ordered W0.5Mo0.5Ge0.25Si1.75 (P4mm, No. 99) by r²SCAN+SOC → density of states within about 0.4 eV of the Fermi level 0.115 states/eV per atom
gallium diiodide (C2, No. 5), neutral gallium vacancy defect (4-fold site), I-rich environment, 48 atoms per supercell by r²SCAN → formation energy 1.10 eV
In9Ga3SbSe11 (P-62m), middle pair by LDA (remark: doubtful: it includes the strain energy of another functional's geometry) → interaction energy of the pair (negative for attraction) -0.094 eV
HfPdAgAl (F-43m), (110) surface, 6.8 Å film by r²SCAN → work function 4.27 eV
Mg4La2PdPt (Amm2) by LAK (remark: doubtful: it includes the strain energy of another functional's geometry) → formation energy -0.65 eV/atom
(110)-oriented Sr3Cu2In4 surface (C2/m, No. 12), 4.3 Å thick film by PBEsol → work function 2.91 eV
Ag5Cu4 (P31m), (10-10) surface, 12.4 Å film by PBEsol → work function 4.25 eV
In2SeS (P2/m) by optPBE-vdW (remark: doubtful) → electron effective mass 0.29 m_e